Computed values

crystal  symmetry  system  functional  result
Ni3Ag3Sn2  P4mm  applied [110]–[001] shear of +1.5%  PBEsol  DOS near E_F (about ±0.2 eV) 0.580 states/eV per atom; total energy per atom referenced to zero strain 0.552 meV/atom; shearing stress 0.753 GPa
HfZrSnS6  P3m1  -2% biaxial strain parallel to (0001)  HSE06@PBE  theoretical band gap 1.64 eV